## polar orthorhombic zirconium oxide, neutral oxygen-site vacancy (VO) (4-fold site), 24 atoms per supercell
DFT-PBEsol results
average outward displacement of the defect's nearest neighbors: 0.002 Å
maximum change in position of a host atom: 0.082 Å

## tin silicide SnSi2 [P3m1, No. 156], neutral tin-site vacancy (VSn) (site 1 of 4), 36 atoms per supercell
DFT-r2SCAN results
average outward displacement of the defect's nearest neighbors: -0.705 Å
maximum change in position of a host atom: 0.780 Å